According to DD-r²SCAN, a Sn_Si-V_O pair in low quartz (SiO2) (overall spin moment 1 μB when the defect charge is +1, 0 μB when it is 0) (remark: one charge is never the lowest (negative U); such values missed their lab check) has a vertical luminescence energy for conduction-band electron capture, initial defect charge +1 of 4.48 eV, a vertical photoionisation energy for electron release from charge state 0 of 9.53 eV, a photon energy of vertical emission on hole capture at charge 0, if radiative of 1.05 eV and a vertical photoionization energy for hole emission from charge state +1 of 6.11 eV.
At the HSE06 hybrid DFT level, a B_Si-V_Si pair in 4H-SiC (h-site Si next to h-site Si, N↑ − N↓ equivalent to 3 μB with defect charge -2 and 2 μB with defect charge -3, not the ground-state form but a metastable one at charge -3) (remark: the spin is unsure; the pair isn't bound at some charges; from an extrapolated curve; such barriers missed their lab check, and real ones can be far lower) shows a classical barrier for electron capture at charge state -2 (configuration-coordinate diagram) of 0.00 eV.